Within PBEsol, diffusion of the Si self-interstitial along the coincidence interface of Si-terminated CoSi2(111) with N-terminated wurtzite AlN(000-1) (9:13 surface unit cells, twist angle 13.9°, in-plane strain in AlN of 0.7% and 0.7%) (remark: the same calculation in r2SCAN missed its lab check; an idealized interface; the defect's lowest form includes an antisite, and might come apart) is found to have a segregation energy from the same defect in bulk CoSi2 (negative if bound) of -1.40 eV.